Computed values

## zirconium molybdenum rhenium sulfide ZrMo2ReS8 (P3m1, no. 156)
r2SCAN results
remark: doubtful: it includes the strain energy of another functional's geometry
ΔH<sub>f</sub>: -0.9 eV per atom

## Cu<sub>3</sub>CSe (Pmmm)
PET-OMAD-S (machine-learned potential) results
ΔH<sub>f</sub>: 0.5 eV per atom

## Sc<sub>2</sub>GaN<sub>3</sub> (Immm)
PET-OMat-S (machine-learned potential) results
ΔH<sub>f</sub>: -1.3 eV per atom

## Hf<sub>3</sub>V<sub>3</sub>C<sub>4</sub> (P3m1)
r2SCAN+rVV10 results
remark: doubtful: it includes the strain energy of another functional's geometry
ΔH<sub>f</sub>: -0.6 eV per atom

## Se<sub>3</sub>Cl<sub>2</sub> (P2<sub>1</sub>/c)
optB88-vdW results
remark: doubtful: it includes the strain energy of another functional's geometry
ΔH<sub>f</sub>: -0.2 eV per atom

## Cd<sub>4</sub>Te<sub>3</sub>Se (R3m)
PBE results
remark: doubtful: it includes the strain energy of another functional's geometry
ΔH<sub>f</sub>: -0.3 eV per atom

## Cu<sub>5</sub>S<sub>3</sub>Se<sub>2</sub> (R3m)
PBE results
ΔH<sub>f</sub>: -0.2 eV per atom

## zinc-blende HfC (F-43m)
PBE results
ΔH<sub>f</sub>: -0.4 eV per atom
expt.: HfC (Fm-3m): formation enthalpy -52.3 kcal/mol (298 K)

## T2-Ta5B2Si (I4/mcm)
PET-OMat-S (machine-learned potential) results
ΔH<sub>f</sub>: -0.7 eV per atom

## MoAl<sub>2</sub>B<sub>2</sub> (Imm2)
PBE+rVV10L results
remark: doubtful: it includes the strain energy of another functional's geometry
ΔH<sub>f</sub>: 0.0 eV per atom

## SnSi4C5 (R3m)
PET-OMAD-S+D3(BJ) (machine-learned potential) results
ΔH<sub>f</sub>: 0.0 eV per atom

## SiC (Cm)
r2SCAN results
ΔH<sub>f</sub>: 0.5 eV per atom
expt.: SiC (cubic, beta, F-43m): formation enthalpy -65.3 kJ/mol (298.15 K)

## Zn<sub>8</sub>S<sub>2</sub>Se<sub>3</sub>Te<sub>3</sub> (Pm)
LDA results
remark: doubtful: it includes the strain energy of another functional's geometry
ΔH<sub>f</sub>: -0.5 eV per atom

## W2PtGa5 (P4/mmm)
PET-OMat-S (machine-learned potential) results
ΔH<sub>f</sub>: 0.1 eV per atom

## Sn<sub>3</sub>N<sub>4</sub> (P31c)
r2SCAN results
ΔH<sub>f</sub>: 0.2 eV per atom

## defect chalcopyrite HgGa<sub>2</sub>Te<sub>4</sub>
PBEsol results
ΔH<sub>f</sub>: -0.3 eV per atom